Computed values

With r2SCAN+D3(BJ), we obtain for Sb substituting for S in 1T-VS2 (P-3m1) (1 in 18) (remark: doubtful) a net spin moment of the cell of 9.024 μB.